compound; symmetry; case; method; remark; result
B20 CoGe; P213; Fe substituting for Co, 1 in 16; SevenNet-0 (machine-learned potential); -; substitution energy 0.23 eV
Na2Zn2CSe; P4mm; -; HSE06@PBE; -; calculated electronic band gap 1.18 eV
Ge₃Si₃N₈; P6̄; substitutional Ce on the Si site, 1 out of 6; PBE+D3(BJ); doubtful: it includes the strain energy of another functional's geometry; substitution energy 2.19 eV
GeSi₂N₄; P2₁/m; (010)-oriented surface, 6.0 Å thick; DFT-PBE; -; conduction band minimum below the vacuum level 4.61 eV